| compound | symmetry | case | functional | remark | result | experiment |
|---|---|---|---|---|---|---|
| Rb2CdSnTe4 | I-42m | - | r²SCAN+rVV10 | - | shear modulus 12 GPa; Young's modulus 31 GPa | - |
| hexagonal InGaO3 | P63/mmc | - | HSE06 | - | theoretical least direct gap 3.55 eV; theoretical band gap with spin-orbit coupling 3.31 eV | InGaO3 (β-Ga2O3 type, C2/m): band gap = 3.3 eV (approximate) |
| alpha-Bi2Te3 | - | scheme: MBD-FI, parts: layers | the tool for HSE06 with many-body dispersion | - | exfoliation energy in HSE06 without a dispersion term -0.2 meV/Å² | - |
| FeSi2 | Cmce | - | PBEsol | - | bulk modulus 195 GPa | bulk modulus = 243.5 GPa |
| GaPt4Si3 | Pm | - | r²SCAN | - | volume 15.2 Å³/atom | - |
| Hg2Sb3Cl | C2/c | - | vdW-DF3-opt2 | - | theoretical band gap 0.51 eV | - |
| LiO2Ta | P6_3/mmc | - | r²SCAN | - | bulk modulus 169 GPa | - |
| Ba2NiIr | R3m | - | r²SCAN | the magnetic order is undecided | largest atomic moment 0.08 μB; magnetisation 0.05 T | - |
| (013) ordered Bi2Se1.5S1.5 surface | Pmc2_1 | - | r²SCAN+D4 | - | surface energy 0.33 J/m2 | - |
| BeGaTa | C2/m | - | r²SCAN | - | bulk modulus 174 GPa | - |
| (101) Cu2MgSnTe4 surface | I-4 | - | r²SCAN | - | surface energy 0.39 J/m2 | - |
| IrN36W17Zn18 | P1 | - | r²SCAN | - | bulk modulus 278 GPa | - |
| ordered Mg0.5Cd0.5GeAs2 | I-4 | - | r²SCAN | - | electronic permittivity by r2SCAN 11.67 | - |
| Mn4FeC2 | C2 | (310) surface | r²SCAN | - | adsorption energy of O by r2SCAN -1.335 eV | - |
| LaZrSb | I4/mmm | - | r²SCAN | - | magnetic moment 0.00 μB/atom | - |
| Ba2ZnP2 | Ibam | - | DD-r²SCANH with spin-orbit coupling | - | theoretical band gap 1.40 eV | - |
| A15 Nb3Si | - | partner: sapphire(0001) | r²SCAN | - | work of adhesion to sapphire(0001) by r2SCAN 1.86 J/m²; wetting ratio with sapphire(0001) by r2SCAN 0.41 | - |
| Ta5W4 | I4/mmm | - | r²SCAN | 71% if the elements aren't told apart | share of the equilibrium shape on its main form of face 43.7 % | - |
| (001) CsCu3S2 surface | C2/m | - | r²SCAN | - | surface energy 0.33 J/m2 | - |
| chalcostibite-type CuSbSe2 | - | - | HSE06 | - | theoretical least direct gap 1.28 eV; theoretical band gap with spin-orbit coupling 1.15 eV | optical gap = 1.05 eV |
| CrLi3O6V2 | C2/m | - | r²SCAN+U | - | free energy of adsorbed OH -0.10 eV; overpotential of oxygen evolution 1.73 V; free energy of the step from OH to O 0.12 eV; distance from 1.6 eV of the free energy of the step from OH to O 1.48 eV | - |
| (10-1) P2S6SbTl surface | P2_1 | - | r²SCAN+rVV10 | - | surface energy 0.21 J/m2 | - |
| γ-AgMgSb | - | - | r²SCANh | - | formation energy -0.29 eV/atom | - |
| Hg2S3Zn | Cmc2_1 | - | r²SCAN+rVV10 | - | formation energy -0.46 eV/atom | - |